Computed values

formula  space group  case  functional  average nearest-neighbor distance [Å]  shortest Sb–neighbor distance in the first coordination shell [Å]  largest Sb–ligand distance in the first coordination shell [Å]
rhombohedral Sb  R3̄m, #166  +2.25% biaxial (112̄0) strain at constant perpendicular cell length  DFT (PBEsol)  2.931  2.931  3.407